Calculated properties

With ωB97X-D3(BJ), we obtain for the product complex of the gas-phase protolysis TaH3(CH3O)2 + H2 → TaH4(CH3O) + CH3OH (singlet) a scissile Ta–O bond distance of 2.24 Å, a Mayer bond index of the Ta-O bond that the reaction cleaves of 0.36, a length of the H-H bond cleaved in the reaction of 2.21 Å, a MBO(H–H), bond broken by the reaction of 0.00, a Ta-H bond distance (bond that forms during the reaction) of 1.82 Å and a Ta-H MBO (bond formed on reaction) of 0.94.
Calculations on C diffusion along the Σ7 (21-30)[0001] symmetric tilt grain boundary in hcp Ru with DFT (PBEsol) (remark: the same calculation in r2SCAN missed its lab check) yield a ΔE_sub of C relative to the most stable C state there of 0.80 eV and an E(C_i) − E(most stable C state there) of 0.00 eV.
Calculations on the reaction Ru(C6H6)(chd)* → Ru(chd)* + C6H6* on Al-terminated RuAl(100) precovered with 16.1 H per nm² (1.61 nm² cell, chd: 1,3-cyclohexadiene) with optB88-vdW//rev-vdW-DF2 (remark: the same calculation in rev-vdW-DF2 missed its lab check on clean surfaces' barriers; DFT didn't follow the whole path) yield an activation energy from the adsorbed reactant of 1.22 eV.
Calculations on the reaction Si-O + H2 → Si-H + H-O of one molecule with one Si-O bond in amorphous SiO2 of ordinary density, built by bond switching (at one 1.6 Å bond picked as typical, with the attacked Si bonded to 4 O, and the leaving O to 2 Si at an angle of 147° to the bond) with r2SCAN on r2SCAN+rVV10 geometries (remark: barely checked against measurements; the glass is a bond-switching model; probably about 0.2 eV too low, to judge by coupled cluster on molecules) yield a relative TS energy ΔE_TS (w.r.t. the gas-phase reactant and guest-free glass) of 2.97 eV and an E_a (from the molecule's lowest state next to the bond) of 3.01 eV.
With r2SCAN+rVV10, we obtain for a bilayer of GaSe-type GaInS2 (S-In-Ga-S from the bottom) on HfSe2 sliding from AbC AbbA to AbC BccB stacking (sites lettered from the bottom, anions in capitals, strained to a common lattice) (remark: not checked against measurements) an a-axis lattice constant of 3.728 Å, a biaxial strain Δa/a_0 of the HfSe₂ sheet of -0.54 %, a biaxial strain of the GaSe-type GaInS2 (S-In-Ga-S from the bottom) layer of 0.51 %, a magnitude of the electrostatic potential step across a lone GaSe-type GaInS2 layer on this lattice of 0.381 V, a change in the potential step ΔV = V(vacuum above) − V(vacuum below) of -41.0 mV and an out-of-plane 2D switchable polarisation (magnitude of ΔP_z/2) of 0.182 pC/m.
With r2SCAN+rVV10, we obtain for a Zr atom (in C9H17N2Zr; bonded to 2 N and 5 C, and to 2 O of the surface) of the adsorbed product of the step O-H* + ZrCp(NMe2)3 → O-Zr(C5H5)(NMe2)2* + HNMe2 on hydroxylated m-HfO₂(-111) slab with 2.3 singly coordinated and 2.3 bridge-bonded OH groups per nm² of surface (coverage 0.76 per nm²) (remark: the product may have lower forms) a height above the topmost non-hydrogen atom of the adsorbate-free surface of 1.0 Å.
Calculations on near-interface oxygen vacancy in a-ZrO₂/a-Al₂O₃ (0.1 Å into the amorphous Al2O3 from interface 1, at a site bonded to 2 Al + 1 Zr, Fermi level at the VBM of amorphous ZrO2, against O2 molecules) with r2SCAN meta-GGA (remark: one site in one model; not checked against measurements) yield a formation energy of the defect with charge q = +1 of 3.99 eV and a formation energy of the defect with charge q = 0 of 6.69 eV.
Calculations on O interstitial in amorphous InGaZnO₄ (at a site where it rests at charge 0 as a peroxide ion, with O bonded to Ga at 1.94 Å, Ga at 2.32 Å, and O bonded to Ga at 1.89 Å, Zn at 2.27 Å, Zn at 2.36 Å) with r2SCAN meta-GGA (remark: a learned potential made the glass; not checked against measurements, and a related check on crystals missed; a single hole may be bound too weakly; one site in one model) yield an effective correlation energy U_eff of -0.61 eV.
Calculations on the WSi₂(112) surface reaction WO₂* → WO* + O* (tetragonal structure, Si-terminated slab, 12.1 at./nm² of preadsorbed O) (1.24 nm² cell) with RPBE//rev-vdW-DF2 (remark: this method puts whole depositions too far uphill; the surface itself rearranges; the layer rearranges into a higher form than its reference, and a lower one may exist; an adsorbed state may be short-lived; may include a further rebuilding of the surface) yield a reaction energy with each species adsorbed separately of 1.43 eV.
Calculations on the etch step (*Si)3Si(OCH3) + H2O(g) → (*Si)2Si(OCH3)(OH) + *SiH (H2O breaking the Si-Si back bond) on Si(111):H (1 H per top Si) (1.15 nm² cell) with r2SCAN+rVV10 yield a Δμ_⊥ per cell (initial surface → TS, outward positive) of 0.28 e Å, a Hirshfeld atomic charge q(O) of the reacting atom at the TS of -0.15 e, a Hirshfeld atomic charge q(H) of the reacting atom at the TS of 0.05 e and a shift in the cell's outward dipole moment in the adsorbed-product state, referenced to the surface before the step of 0.22 e Å.
With r2SCAN+rVV10, we obtain for a P-3m1 hexagonal La₂O₃ (01-11) film, free-standing, 6 cation layers (indexed on a 3.9 × 3.9 × 6.1 Å cell, at +2% biaxial strain, bare) (remark: not checked against measurements) a σ_11 for bulk material strained to match the film (axis 1 along the 4.01 Å in-plane cell edge, tension positive) of 1.85 GPa, an in-plane σ_bulk perpendicular to the 4.01 Å cell edge at the same strain (σ > 0 in tension) of 2.12 GPa, a magnitude of the in-plane shear component of the bulk stress tensor at the same strain (x along the 4.01 Å cell vector) of 0.03 GPa, a surface excess stress parallel to the cell edge of length 4.01 Å (positive values indicate tension) of 2.22 N/m, a surface stress in the in-plane direction orthogonal to the 4.01 Å edge of the surface cell (positive values tensile) of 1.09 N/m and a magnitude of the surface shear stress along the 4.01 Å cell edge of 0.02 N/m.
With DD-r2SCAN, we obtain for the hydrogen–vacancy complex (Hᵢ–V_Si) in zinc-blende Si₀.₅Ge₀.₅ (an ordered alloy, net spin 0 μB at charge +1 and 1 μB at charge 0) (remark: such values missed their lab check) a relaxation energy in charge state +1, from the equilibrium geometry of charge state 0 of 0.10 eV, a Huang–Rhys factor S for relaxation in charge state +1 from the geometry of charge state 0 of 11, an effective phonon energy ħΩ in charge state +1, along the +1/0 configuration coordinate of 9 meV, a relaxation energy in charge state 0, from the equilibrium geometry of charge state +1 of 0.06 eV, a Huang–Rhys factor S for relaxation in charge state 0 from the geometry of charge state +1 of 6.5 and an effective phonon energy ħΩ in charge state 0, along the +1/0 configuration coordinate of 9 meV.
Calculations on an extra F atom in amorphous W64B20N16 (mean over cells) with r2SCAN on a learned potential's geometries (remark: a learned potential made the glass; too high, as those sites weren't relaxed in DFT) yield a median ΔE of the other sites relative to the lowest-energy site of 3.36 eV.
With r2SCAN ΔSCF, we obtain for a potassium atom occupying an aluminum lattice site in 2H-AlN (charge -2, atom: N with 3 Al at 1.79 to 1.80 Å and 1 K at 2.37 Å, 2.4 Å from the defect) (remark: such values missed their lab check) a ΔBE(N 1s) vs. defect-free bulk of -2.44 eV, an initial-state contribution to the N 1s core-level shift relative to the perfect crystal of -2.42 eV and a final-state relaxation contribution to the N 1s BE shift from the perfect-lattice value of -0.02 eV.
With r2SCAN meta-GGA, we obtain for an O atom (bonded to 1 In and 2 Ga; 3.60 Å from the defect) at an O vacancy with one H 3.4 Å away (charge -1; as H on metal; the missing O was bonded to 3 In and 1 Zn; the metals nearest to the vacant site are Ga at 1.6 Å, In at 1.7 Å, In at 2.4 Å, Zn at 3.0 Å and In at 3.6 Å) in a-InGaZnO (In:Ga:Zn = 2:1:1) (remark: not checked against measurements; a learned potential made the glass; metals trap two of the electrons, and in HSE06 such forms are almost never as stable as charge +1; without the cell's charged background, about 0.2 eV higher per unit of positive charge; with the core hole its sign may differ) a ΔE_B(O 1s, initial state) with respect to the pristine-film O average of 0.23 eV and an initial-state contribution to the O 1s binding energy shift, referenced to the same atom with no defect present of 0.04 eV.
Calculations on interstitial carbon in ZB InP (neutral, 2 unpaired electrons) with r2SCAN + T-matrix (remark: not checked against measurements; leaves out scattering by the defect's spin or reorientation; rough, as an atom is too loosely held to be harmonic) yield a lowest phonon resonance frequency (sharp or broad resonance) in the scattering phase shifts of 1.4 THz.
Calculations on a surface O atom (bonded to 4 Mg, and to Si of the adsorbate; 0.6 Å above the adsorbate-free surface's top heavy atom) beside intact adsorbed SiHCl3 on bare (100) face of MgO (coverage 0.71 per nm²) with r2SCAN+rVV10 (remark: a bond of the surface opens) yield an O-Mg bond length (min) of 2.25 Å, a d_max(O–Mg) of 2.36 Å and an O–Si bond length to the adsorbate of 1.66 Å.
With r2SCAN+rVV10, we obtain for (Al,Ta)-codoped HfO₂ in the non-polar Pbcn phase, with Al on 6.25% and Ta on 6.25% of cation sites (clamped to the polar phase's (001) plane at 0% biaxial strain, in its own lowest orientation, one quasi-random Hf28Al2Ta2O64 cell) an average Bader charge per Al atom of 2.60 e, an average Bader charge per Hf atom of 2.74 e, an average Bader charge per Ta atom of 3.05 e and an average Bader charge per O atom of -1.38 e.
With r2SCAN+rVV10, we obtain for m-phase HfO₂ (P21/c) containing calcium at 6.25% and tungsten at 6.25% of all cations (stress-free, one quasi-random Hf28Ca2W2O64 cell) (remark: not checked against measurements) an average high-frequency dielectric constant ε_∞ of 4.69.
With r2SCAN+rVV10, we obtain for a C atom (in a molecule with no bond to the surface; bonded to 2 H and 2 C; 1.5 Å above the adsorbate-free surface's top heavy atom) of intact adsorbed Ru(EtCp)2 on amorphous Si₃N₄ (NH₂: 4.3 nm⁻², NH: 4.3 nm⁻²) (coverage 0.86 per nm²) (remark: one small patch, and a learned potential made the glass; the surface is metastable, as it has a lower form) an interatomic distance between bonded C and H atoms of 1.10 Å, a shortest C–C bond length of 1.50 Å and a longest C–C bond length of 1.52 Å.
Calculations on the reaction H2* → 2 H* on Si-terminated Mo3Si(110) precovered with 17.7 H per nm² (1.35 nm² cell) with harmonic transition-state theory on rev-vdW-DF2 (remark: this method missed its lab check on clean surfaces' barriers; the layer rearranges into a higher form than its reference, and a lower one may exist; an adsorbed state may be short-lived; the search may have missed a lower arrangement of the layer) yield a log10 of the backward rate constant in site⁻¹ s⁻¹ at 300 °C and unit coverages of 10.9.
With ωB97M-V/C-PCM//B3LYP-D4, we obtain for Si–O bond cleavage in Si(OH)₃-OH by F⁻ in aqueous solution (6 further explicit waters, etchant at 1 mol/L, associative path) (remark: this method missed its lab check; the change with temperature is unreliable) a base-10 logarithm of the per-bond Eyring rate in s⁻¹ at 80 °C and an etchant concentration of 1 mol L⁻¹ of 2.4.
With transition-state theory with Eckart tunneling on r2SCAN-D4//ωB97X-D3(BJ), we obtain for the gas-phase oxidative-addition pathway from MoBr₄ + H₂O to MoH(OH)Br₄ (remark: the same calculation in ωB97M-V missed its lab check on rates; a lower saddle may exist; needs a change of spin, so may be far slower; another path, which needs no crossing of spins, may set the rate; may be far slower at low pressure) a log10 k_HPL (singlet pathway, T = 100 °C, k in cm³/molecule/s) of -38.1, a log10 k_HPL (singlet pathway, T = 200 °C, k in cm³/molecule/s) of -32.8, a log10 k_HPL (singlet pathway, T = 300 °C, k in cm³/molecule/s) of -29.4 and a log10 k_HPL (singlet pathway, T = 400 °C, k in cm³/molecule/s) of -26.9.
With HSE06 on r2SCAN geometries, we obtain for an O atom (bonded to 1 Ga and 3 Zn; 3.58 Å from the defect) at an O vacancy with one H 2.4 Å away (charge -1; as H on metal; the missing O was bonded to 1 Ga and 3 Zn; the metals nearest to the vacant site are Zn at 1.6 Å, Ga at 1.8 Å, Zn at 2.0 Å, Zn at 2.5 Å and Zn at 3.5 Å) in amorphous Ga-Zn-O with Ga:Zn = 1:2 (remark: such values missed their lab check; a learned potential made the glass; metals trap two of the electrons, and in HSE06 such forms are almost never as stable as charge +1) a ¹⁷O C_Q of 3.04 MHz.
Calculations on the SiH₄* → SiH₃* + H* step on Si-terminated TaSi₂(10-12) at a CH₃ precoverage of 7.9 nm⁻² (1.53 nm² cell) with RPBE//rev-vdW-DF2 (remark: the layer has a lower arrangement that the search missed; the surface itself rearranges; the layer rearranges into a higher form than its reference, and a lower one may exist; any barrier to entering the layer is left out) yield a TS energy vs. gas-phase reactant of 0.46 eV.
With HSE06 on r2SCAN geometries, we obtain for an In atom (neighbours O at 2.02, 2.10 and 2.30 Å; H at 1.90 Å; nearest metal In at 3.06 Å; 1.77 Å from the defect) at an O vacancy holding one H (charge 0; as H on metal; the missing O was bonded to 3 In; nearest metals In at 1.8 Å, In at 2.3 Å, In at 2.3 Å, Zn at 3.1 Å and In at 3.5 Å) in amorphous In-Zn-O with In:Zn = 2:1 (remark: a learned potential made the glass; it may ionize in a larger cell; this form is never the stable one in HSE06) a s-projected atomic spin population (PAW sphere) of 0.028 electrons, a p-orbital spin population in the atom's PAW sphere of 0.047 electrons and a d-orbital spin population in the atom's PAW sphere of 0.012 electrons.
Calculations on the uptake of one C₇H₆O₃ molecule by [WO₂(OH)₂(H₂O)₂](aq) to produce [WO(C₇H₄O₃)(OH)₂(H₂O)](aq) with loss of 2 H₂O (ligand, in any protonation state: salicylate) with ωB97M-V/SMD//B3LYP-D4 with no outer waters (remark: not checked against measurements, and ωB97M-V/SMD's mean absolute error on binding constants is 9.3 log units) yield a common logarithm of the reaction equilibrium constant at 25 °C of 0.8 and a ΔG°_rxn(25 °C) of -4.3 kJ/mol.
Calculations on an O atom (bonded to 1 In and 2 Ga; 3.90 Å from the defect) at interstitial H (charge -1; as H on metal; nearest metals Ga at 1.7 Å, In at 1.9 Å, In at 2.4 Å, Ga at 2.9 Å and Ga at 3.4 Å) in amorphous In-Ga-O with In:Ga = 1:2 with HSE06 on r2SCAN geometries (remark: such values missed their lab check; a learned potential made the glass; usually not the lowest form at this charge) yield a ¹⁷O C_Q of 4.34 MHz.
Calculations on the niobium–germanium complex (Nb_Zr–Ge_Zr) in monoclinic ZrO₂ [P2₁/c] (charge -2, spin 1/2, about C1 symmetry, nucleus: O with 3 Zr at 2.12 to 2.31 Å, 1 Nb at 2.18 Å and 1 O at 2.42 Å, 2.18 Å from the atom with the most spin) with HSE06 hybrid DFT yield an isotropic ¹⁷O HFCC of 0.28 MHz, a ¹⁷O anisotropic hfi parameter (A∥ − a)/2 of -3.67 MHz, a ¹⁷O NQCC of -1.29 MHz, an EFG asymmetry parameter η of 0.78, a N↑ − N↓ in the atom's Voronoi cell of 0.032 electrons and a p-orbital spin population in the atom's PAW sphere of 0.007 electrons.
Calculations on the reaction I* + H* → HI(g) (recombinative desorption) at neighbouring atoms of two dimers in one row (Ge-I and Sn-H) on H-terminated Ge(001)-(2×1) except at the reaction site (2.56 nm² cell) with HSE06-D3(BJ)//r2SCAN+rVV10 with a ωB97M-V cluster correction (remark: not checked against measurements) yield a ΔE_rxn (separated products) of 2.42 eV.
With r2SCAN on HSE06 geometries, we obtain for the zinc–magnesium complex (Zn_Ga–Mg_Ga) in beta-Ga₂O₃ (charge 0, spin 1, on the Ga site with 4 O at a mean 1.84 Å and the Ga site with 6 O at a mean 2.00 Å, about C1 symmetry, nucleus: Zn with 4 O at 1.86 to 2.01 Å, part of the defect, 1.98 Å from the atom with the most spin) (remark: the ground state is unsure) an eQV_zz/h (⁶⁷Zn) of -25.9 MHz and a N↑ − N↓ in the atom's Voronoi cell of 0.021 electrons.
With rev-vdW-DF2, we obtain for the band of the symmetric Mo-N stretch of NH bonded to C and two Mo (mixed with the skeletal bend at C bonded to two C, Mo and N; one mode per cell) at the reacting site after the step aniline → NHPh* + H* (aniline dissociates at a bond to H) on bare Mo(110) (1.1 nm² cell) (remark: the product may have lower forms) a bond length averaged over the stretching bonds of 2.231 Å.